compound; case; theory; remark; initial-state Ga 1s binding-energy shift (relative to its element's mean in the defect-free film) [eV]; initial-state Ga 1s binding-energy shift (relative to the same atom without the defect) [eV]
non-crystalline InGaZnO₄ formed by cooling at 3 kelvin per picosecond; "Ga atom (bonded to 4 O; 2.91 Å from the defect) at an O vacancy holding two H (charge 0; as two H on metals; the missing O was bonded to 2 In and 1 Ga; nearest metals Ga at 1.9 Å, In at 2.0 Å, In at 2.5 Å, Zn at 3.1 Å and Ga at 3.4 Å)"; r2SCAN; "not checked against measurements; a learned potential made the glass; with the core hole its sign may differ"; -0.21; 0.03